zinc-blende CdTe in F-43m, (110) surface, 4.7 Å film; LAK; theoretical direct gap Eg,dir: 2.226 eV [measured: bulk CdTe (F-43m): band gap = 1.5 eV (bulk)]
TiNbSiGe in Pmmn; BLYP; D(E) averaged from about 0.4 eV below to about 0.4 eV above EF: 0.513 states/eV per atom
tetragonal HfTiN2 in P4/mmm; PBE; D(E) averaged from about 0.2 eV below to about 0.2 eV above EF: 0.407 states/eV per atom; mean Fermi speed: 7.360 10⁵ m/s
PbTiCl3I3 in P3, sheet, 2 layers; PBE (remark: doubtful); ionisation energy: 6.30 eV
rhombohedral Hf2Ti2NbN5 in R3m, substitutional W on the Nb site, site fraction 1/4; PBEsol; D(E) averaged from about 0.4 eV below to about 0.4 eV above EF: 0.381 states/eV per atom
hexagonal TiWN2 in P-6m2, substitutional C on the N site, doped with 12.5% carbon; PBEsol; D(E) averaged from about 0.4 eV below to about 0.4 eV above EF: 0.300 states/eV per atom
thortveitite (Sc2Si2O7); r²SCAN; theoretical band-gap energy: 5.02 eV
β-GaAlO3; SevenNet-l3i5 (machine-learned potential); E_form: -2.44 eV/atom
In3GaSe2S2 in R3m, neutral In vacancy (next to 1 Ga and 3 S), 32-atom cell; LDA (remark: doubtful); net spin magnetization integrated over the cell: 0.300 Bohr magnetons; max. atomic spin moment ms: 0.045 Bohr magnetons
Hf4TiCrC2N4 in Amm2; PBEsol; calculated density: 11.27 g cm⁻³; nearest-neighbor distance averaged over all atoms: 2.137 Å; a: 4.462 Å; cell length b: 4.461 Å; c-axis length: 13.23 Å; average distance between Ti and its 6 nearest neighbours: 2.205 Å
trigonal PtCdAl2 in P-3m1; PBEsol; D(E) averaged from about 0.2 eV below to about 0.2 eV above EF: 0.515 states/eV per atom; mean Fermi speed: 7.369 10⁵ m/s
cubic BaSnO3 in Pm-3m; HSE06@PBE; theoretical widest gap in the density of states around EF: 1.997 eV; theoretical gap between the highest occupied and lowest unoccupied levels: 1.997 eV [measured: band gap = 3.1 eV (perovskite)]
CdHgMgZnSe4 in Aem2; LDA (remark: doubtful: it includes the strain energy of another functional's geometry); CdHgZn2Se4–CdHgMg2Se4 mixing energy (Pmm2 endmembers as reference): -0.220 meV/atom
trigonal ZrSnSSe3 in P3m1, substitutional Sb on the Sn site, site fraction 1/4; LDA (remark: doubtful: it includes the strain energy of another functional's geometry); ΔE_sub: 0.61 eV
GaAs, (10-10) film, about 10 Å thick, with N for the outermost As; HSE06@PBE; theoretical direct gap Eg,dir: 0.484 eV
rhombohedral TaMo3 in R-3m; r²SCAN; D(E) averaged from about 0.4 eV below to about 0.4 eV above EF: 0.479 states/eV per atom
trigonal TiTaNb2N4 in P3m1, substitutional Sb on the Ta site, site fraction 1/4; r²SCAN; D(E) averaged from about 0.4 eV below to about 0.4 eV above EF: 0.304 states/eV per atom
CuI in P3m1; LDA; theoretical widest gap in the density of states around EF: 1.425 eV; theoretical gap between the highest occupied and lowest unoccupied levels: 1.425 eV [measured: CuI (F-43m): band gap = 2.95 eV (298 K)]
orthorhombic WMoO6 in Pmn21; vdW-DF2; mean atomic volume: 13.8 Å³/atom
monoclinic CdGeI4 in Pm; r²SCAN+rVV10 (remark: doubtful: it includes the strain energy of another functional's geometry); E_form: -0.76 eV/atom
hexagonal W2MoC3 in P-6m2, substitutional P on the C site (next to 3 Mo and 3 W), doped with 16.7% phosphorus; PBE; D(E) averaged from about 0.4 eV below to about 0.4 eV above EF: 0.228 states/eV per atom
Cr2Si2TeS5, 2D form; LDA (remark: not the ground state); magnetic moment per atom: 0.60 μB per atom
orthorhombic W2MoReS8 in Pmm2, neutral W monovacancy (site 2 of 2), calculated in a cell of 24 atoms; PBE+D3(BJ); mean radial displacement of the defect's first coordination shell (positive outward): -0.025 Å
(110) zinc-blende SnC surface, 8.9 Å thick hydrogen-passivated film; PBE+D3(BJ); E_vac − E_CBM: 2.69 eV
ZrTiO4 in C2/m, (100) surface, 15.4 Å film; PBEsol; ionisation energy: 6.06 eV
(110) L10 FeNi surface, 5.2 Å thick layer; AM05; D(E) averaged from about 0.2 eV below to about 0.2 eV above EF: 0.964 states/eV per atom; spin polarization ratio near the Fermi energy: -63.69 %; max. atomic spin moment ms: 2.912 Bohr magnetons
(111) cubic TaRu3 surface in Pm-3m, 8.9 Å thick layer; WC; D(E) averaged from about 0.2 eV below to about 0.2 eV above EF: 1.066 states/eV per atom
hexagonal GeO2 in P63/mmc; revPBE+D3(BJ); E_form: -1.27 eV/atom [measured: GeO2 (phase not stated): formation enthalpy = -580 kJ/mol (298 K)]
(11-20) trigonal MgZn3O4 surface in P3m1, 8.2 Å thick layer; PBE; ionisation energy: 5.82 eV
eta2-AlCu in C2/m, substitutional Au on the Cu site (site 3 of 3), site fraction 1/15; MACE-MPA-0 (machine-learned potential); ΔE_sub: -0.07 eV
Ga6Te3SeS2, neutral Ga monovacancy (next to 1 Ga and 3 Te) in a sheet, relative to the pure elements, supercell of 36 atoms; PBEsol (remark: doubtful); E_f: 1.38 eV
NbC in P63/mmc, (11-20) surface, 6.2 Å film; r²SCAN; D(E) averaged from about 0.2 eV below to about 0.2 eV above EF: 0.415 states/eV per atom